Calculated properties

According to vdW-DF-C09, Bh CoPt (P$\bar{6}$m2, No. 187) (at 8 GPa) has a DOS within ~0.2 eV of E$_{F}$ of 0.965 states/eV per atom, a mean carrier speed at the Fermi energy of 3.714 10⁵ m/s, a degree of spin polarisation around E$_{F}$ of -63.39 % and a highest spin moment of any atom of 1.821 μB. In the lab, CoPt (CuAuI type, P4/mmm) at ambient pressure shows an ordered moment of 1.6 μB (for Co, atomically ordered). According to SevenNet-0 (machine-learned potential), orthorhombic magnesium zinc selenide MgZn$_{2}$Se$_{3}$ (Pmm2, No. 25) has a formation enthalpy of -0.9 eV per atom. At the GGA-PBEsol level, θ-Al$_{2}$O$_{3}$ (+2.4% uniaxial strain along [001]) shows a maximum first-shell Al–neighbour separation r$_{max}$ of 2.006 angstrom and an avg. transverse strain ε$_{T}$ of -0.845 %. According to SCAN, tetragonal ordered SnZr$_{0.5}$Ti$_{0.5}$O$_{3}$ (P4mm, No. 99) has a CBM effective mass of 0.35 m_0. At the r2SCAN+rVV10 level, inverse spinel Cd$_{2}$SnO$_{4}$ (Imma, No. 74) (remark: doubtful: it includes the strain energy of another functional's geometry) shows a formation enthalpy of -1.6 eV per atom. At the LAK level, trigonal vanadium molybdenum chromium nitride VMo$_{2}$CrN$_{4}$ (P$\bar{3}$m1, No. 164) shows a theoretical band-gap energy of 0.0 eV. According to LAK, monoclinic ordered Sb$_{2}$Al$_{0.5}$Ga$_{0.5}$N$_{3}$ (Cm, No. 8) has a CBM effective mass of 1.01 m_0. According to SevenNet-l3i5 (machine-learned potential), GaCoO3 (Pm-3m) has a Voigt–Reuss–Hill shear modulus of 32.46 GPa, a modulus of elasticity (Hill average) of 92.36 GPa, a c$_{11}$ of 228.8 GPa, a c$_{12}$ of 183.3 GPa, a c$_{44}$ of 41.21 GPa and a polycrystalline Poisson's ratio ν (Hill average) of 0.422. At the GGA-PBE level, Sc2InAlN4 (R-3m) (-1.2% biaxial strain in the (0001) plane) shows a theoretical minimum direct energy gap of 2.010 eV. At the PBEsol+D3 level, cubic Ca1 O4 S1 (F$\bar{4}$3m, No. 216) (at 2 GPa) (remark: doubtful) shows a directional harmonic mean hole mass ⟨1/m$_{h}$*⟩⁻¹ of 3.665 m_0. According to GGA-PBEsol, trigonal ordered Mg$_{0.5}$Zn$_{0.5}$Se (P3m1, No. 156) (+1.6% biaxial strain in the (0001) plane, other dimensions held) has an elastic strain energy of 4.426 meV/atom and a ⟨σ$_{∥}$⟩ (tension positive) of 1.877 GPa. At the TPSS level, monoclinic Ge1 O8 Ti1 Zr2 (Cm, No. 8) (+2% biaxial strain in the (100) plane) shows a theoretical band-gap energy of 3.2 eV. At the PBE+SOC level, Ag2Br3 (R-3c) (remark: doubtful: it includes the strain energy of another functional's geometry) shows a formation enthalpy of -0.4 eV per atom. At the PBEsol+D3(BJ) level, hexagonal Cu1 Ge1 In2 O6 (P$\bar{6}$m2, No. 187) (remark: doubtful) shows a DOS within ~0.2 eV of E$_{F}$ of 0.114 states/eV per atom and a degree of spin polarisation around E$_{F}$ of 21.64 %. According to LDA, Mo₂VReS₈ (Pmm2, no. 25) (biaxially strained by -1.2% in the (010) plane) has a theoretical band-gap energy of 0.0 eV. According to LDA, cubic yttrium silver boride YAg$_{3}$B (Pm$\bar{3}$m, No. 221) has a DOS within ~0.2 eV of E$_{F}$ of 0.390 states/eV per atom. According to GGA-PBE, trigonal Al3 As2 Sb1 (P3m1, No. 156) has a min. optical phonon freq. at Γ (imag. as negative) of 53.21 1/cm. According to PET-OMAD-S (machine-learned potential), trigonal ordered CdSe$_{0.5}$Te$_{0.5}$ (P3m1, No. 156) (-1% uniaxial strain along [1-100]) has a mean atomic volume of 31 Å^3/atom. At the r²SCAN level, tetragonal indium gallium nitride InGa$_{2}$N$_{3}$ (I$\bar{4}$m2, No. 119) (+2% biaxial strain in the (001) plane) shows a theoretical band-gap energy of 1.0 eV. At the MS2 level, rhombohedral As1 Sb1 Se2 Te1 (R3m, No. 160) shows a CBM effective mass of 0.18 m_0. According to GGA-PBEsol, Fe2SbTe (P-6m2) has an a of 3.968 angstrom, a c lattice constant of 4.936 angstrom, a crystal density of 8.907 g/cc, an average nearest-neighbor distance of 2.533 angstrom, a smallest first-neighbour distance of antimony of 2.603 angstrom and a maximum first-shell Sb–neighbour separation r$_{max}$ of 2.603 angstrom. According to GGA-PBEsol, InGaAl₄N₆ (Cm, no. 8) (uniaxially strained by -0.75% along [010]) has a CBM effective mass of 0.25 m_0. According to PET-MAD-S 1.6 (machine-learned potential), orthorhombic Ag2 As1 Cl1 Tl2 (Pmn2$_{1}$, No. 31) (+2% uniaxial strain along [001], other dimensions held) has an elastic strain energy of 1.476 meV/atom and a uniaxial stress (tension positive) of 0.835 GPa. At the GGA-PBE level, orthorhombic calcium tin oxide Ca$_{2}$SnO$_{4}$ (Pbam, No. 55) (-1.5% uniaxial strain along [001]) (remark: without LO-TO splitting) shows a highest optical phonon frequency at Γ of 583 1/cm.